Calculated properties

At the r²SCAN level, an additional Cl atom in a-Ru$_{37}$Ta$_{37}$N$_{26}$ (in one cell, at the most stable site, with nearby atoms Ru 2.40, Ta 2.47, Ru 2.55, Ta 2.76, Ta 2.86, Ta 3.07, Ta 3.13 Å away) (remark: a most stable site has a host atom moved to another place, and a lower one may have been missed; a learned potential made the glass) shows a vibrational frequency of Cl in the fixed host (lowest of three modes) of 169 cm⁻¹, a vibrational frequency of Cl in the fixed host (middle of three modes) of 233 cm⁻¹ and a vibrational frequency of Cl in the fixed host (highest of three modes) of 300 cm⁻¹.
According to rev-vdW-DF2, the saddle point for Cl migration into the Co/Si-terminated (100) surface of CoSi (1.3 Cl atoms/nm², between its most stable site on the surface and that 2.15 to 4.3 Å deep) (remark: the saddle leads to a state with a displaced host atom) has a vibrational frequency of Cl in the fixed host (lower of two modes across the path) of 361 cm⁻¹ and a vibrational frequency of Cl in the fixed host (higher of two modes across the path) of 430 cm⁻¹.